Computed values

When F7 In1 Sc2 (Cmmm) is calculated with B3LYP, the strong-absorption onset (α = 10 μm⁻¹) is 6.019 eV, the reflectivity R(λ = 589 nm) is 5.972 %, the optical constant n at 589 nm is 1.647, the extinction coefficient at 589 nm is 0.000, the optical constant n at 193 nm is 2.191 and the extinction coefficient at 193 nm is 0.578.
When corundum-type In2O3 is calculated with r2SCAN, the strong-absorption onset (α = 10 μm⁻¹) is 3.334 eV, the reflectivity R(λ = 589 nm) is 14.61 %, the optical constant n at 589 nm is 2.236, the extinction coefficient at 589 nm is 0.055, the optical constant n at 193 nm is 2.257 and the extinction coefficient at 193 nm is 0.805. When In2O3 (cubic, Tl2O3 type, Ia-3) is measured, the refractive index is 2.08 (at 589.3 nm).
When ordered GeSe0.25Te0.75 (Pm) is calculated with PBEsol (remark: doubtful), the strong-absorption onset (α = 10 μm⁻¹) is 0.650 eV.
When Ag2 Cd1 S3 Se1 Sn1 (Cm) is calculated with HSE06, the strong-absorption onset (α = 10 μm⁻¹) is 2.804 eV, the reflectivity R(λ = 589 nm) is 18.63 %, the optical constant n at 589 nm is 2.496, the extinction coefficient at 589 nm is 0.218, the optical constant n at 193 nm is 2.255 and the extinction coefficient at 193 nm is 1.258.
When Al3 As2 P1 (I-4m2) is calculated with mBEEF, the strong-absorption onset (α = 10 μm⁻¹) is 3.591 eV, the reflectivity R(λ = 589 nm) is 25.23 %, the optical constant n at 589 nm is 3.019, the extinction coefficient at 589 nm is 0.000, the optical constant n at 193 nm is 1.577 and the extinction coefficient at 193 nm is 3.000.
When a Cu substitutional on Mo (site 1 of 2) in β-MgMoO4 (C2/m) (substitution level 1/4) is calculated with PBEsol, the strong-absorption onset (α = 10 μm⁻¹) is 1.480 eV, the reflectivity R(λ = 589 nm) is 15.81 %, the optical constant n at 589 nm is 2.206, the extinction coefficient at 589 nm is 0.450, the optical constant n at 193 nm is 1.977 and the extinction coefficient at 193 nm is 0.840.
We ran LDA on ordered Al1.5Ga2.5C3 (Pm) and found that its strong-absorption onset (α = 10 μm⁻¹) is 2.721 eV, its reflectivity R(λ = 589 nm) is 31.85 %, its optical constant n at 589 nm is 3.586, its extinction coefficient at 589 nm is 0.123, its optical constant n at 193 nm is 2.497 and its extinction coefficient at 193 nm is 2.405.
We ran PBEsol on S1 Se2 Te1 Zn4 (Pm) and found that its strong-absorption onset (α = 10 μm⁻¹) is 2.758 eV, its reflectivity R(λ = 589 nm) is 26.30 %, its optical constant n at 589 nm is 3.093, its extinction coefficient at 589 nm is 0.190, its optical constant n at 193 nm is 1.780 and its extinction coefficient at 193 nm is 2.069.
We ran PBEsol on Se3 Sr1 (P-42_1m) and found that its strong-absorption onset (α = 10 μm⁻¹) is 1.754 eV, its reflectivity R(λ = 589 nm) is 42.23 %, its optical constant n at 589 nm is 4.495, its extinction coefficient at 589 nm is 0.964, its optical constant n at 193 nm is 1.604 and its extinction coefficient at 193 nm is 1.976.
We ran WC on pyrite-type SnO2 and found that its strong-absorption onset (α = 10 μm⁻¹) is 3.317 eV, its reflectivity R(λ = 589 nm) is 16.64 %, its optical constant n at 589 nm is 2.353, its optical constant n at 193 nm is 2.098 and its extinction coefficient at 193 nm is 1.118. In experiments on SnO2 (P42/mnm), the refractive index is 2 (mean index).
When O8 W2 Zr1 (C2/m) is calculated with evGW0@r2SCAN, the strong-absorption onset (α = 10 μm⁻¹) is 5.592 eV, the reflectivity R(λ = 589 nm) is 10.43 %, the optical constant n at 589 nm is 1.954, the extinction coefficient at 589 nm is 0.000, the optical constant n at 193 nm is 2.568 and the extinction coefficient at 193 nm is 0.723.
We ran HSE06 on Mo2 O8 Zr1 (C2/m) and found that its strong-absorption onset (α = 10 μm⁻¹) is 4.527 eV, its reflectivity R(λ = 589 nm) is 13.11 %, its optical constant n at 589 nm is 2.135, its extinction coefficient at 589 nm is 0.000, its optical constant n at 193 nm is 1.926 and its extinction coefficient at 193 nm is 1.071.
We ran PBEsol on Ag1 Cs1 S2 Zn1 (Cmme) and found that its strong-absorption onset (α = 10 μm⁻¹) is 2.987 eV, its reflectivity R(λ = 589 nm) is 21.18 %, its optical constant n at 589 nm is 2.705, its extinction coefficient at 589 nm is 0.004, its optical constant n at 193 nm is 1.792 and its extinction coefficient at 193 nm is 1.630.
When hexagonal MoSi2 is calculated with r2SCAN, the strong-absorption onset (α = 10 μm⁻¹) is 1.333 eV, the reflectivity R(λ = 589 nm) is 54.89 %, the optical constant n at 589 nm is 5.398, the optical constant n at 193 nm is 2.533 and the extinction coefficient at 193 nm is 3.644. Measurements on MoSi2 (I4/mmm) find a refractive index of 4.752 (in the basal plane).
When Bi4 In3 O12 Y1 (P1) is calculated with HSE06, the strong-absorption onset (α = 10 μm⁻¹) is 4.380 eV, the reflectivity R(λ = 589 nm) is 15.49 %, the optical constant n at 589 nm is 2.298, the extinction coefficient at 589 nm is 0.000, the optical constant n at 193 nm is 2.327 and the extinction coefficient at 193 nm is 1.439.
When Al1 Ga3 In1 Sb5 (Cm) is calculated with PBEsol, the strong-absorption onset (α = 10 μm⁻¹) is 1.370 eV, the reflectivity R(λ = 589 nm) is 43.99 %, the optical constant n at 589 nm is 4.132, the optical constant n at 193 nm is 0.685 and the extinction coefficient at 193 nm is 2.137.
When Al1 B1 Na2 S4 (C2) is calculated with r2SCAN, the strong-absorption onset (α = 10 μm⁻¹) is 4.807 eV, the reflectivity R(λ = 589 nm) is 14.49 %, the optical constant n at 589 nm is 2.230, the extinction coefficient at 589 nm is 0.000, the optical constant n at 193 nm is 2.462 and the extinction coefficient at 193 nm is 1.608.
We ran SCAN+rVV10 on HfZrSi2C4 (P3m1) and found that its strong-absorption onset (α = 10 μm⁻¹) is 1.226 eV, its reflectivity R(λ = 589 nm) is 27.69 %, its optical constant n at 589 nm is 2.832, its extinction coefficient at 589 nm is 0.991, its optical constant n at 193 nm is 2.682 and its extinction coefficient at 193 nm is 2.052.
When F3 In1 O3 Tl2 W1 (R3) is calculated with PBEsol, the strong-absorption onset (α = 10 μm⁻¹) is 2.835 eV, the reflectivity R(λ = 589 nm) is 18.65 %, the optical constant n at 589 nm is 2.520, the extinction coefficient at 589 nm is 0.000, the optical constant n at 193 nm is 1.688 and the extinction coefficient at 193 nm is 1.511.
When Se2 Te1 (C2) is calculated with HSE06 (remark: doubtful), the strong-absorption onset (α = 10 μm⁻¹) is 1.281 eV.
We ran HSE06 on Al12 Fe1 Ru3 (Amm2) and found that its strong-absorption onset (α = 10 μm⁻¹) is 1.496 eV, its reflectivity R(λ = 589 nm) is 42.37 %, its optical constant n at 589 nm is 4.395, its extinction coefficient at 589 nm is 1.183, its optical constant n at 193 nm is 1.722 and its extinction coefficient at 193 nm is 2.624.
When Ba1 Cu1 F6 Ni1 (C2) is calculated with PBEsol, the strong-absorption onset (α = 10 μm⁻¹) is 4.861 eV, the reflectivity R(λ = 589 nm) is 5.294 %, the optical constant n at 589 nm is 1.597, the extinction coefficient at 589 nm is 0.015, the optical constant n at 193 nm is 1.671 and the extinction coefficient at 193 nm is 0.209.
We ran WC on Al2 B1 Ga2 P5 (Cm) and found that its strong-absorption onset (α = 10 μm⁻¹) is 2.953 eV, its reflectivity R(λ = 589 nm) is 32.58 %, its optical constant n at 589 nm is 3.659, its extinction coefficient at 589 nm is 0.062, its optical constant n at 193 nm is 1.285 and its extinction coefficient at 193 nm is 2.851.
We ran PBEsol on Bi2 Nb1 O8 Ta1 (P2) and found that its strong-absorption onset (α = 10 μm⁻¹) is 3.070 eV, its reflectivity R(λ = 589 nm) is 23.52 %, its optical constant n at 589 nm is 2.883, its extinction coefficient at 589 nm is 0.000, its optical constant n at 193 nm is 2.122 and its extinction coefficient at 193 nm is 1.781.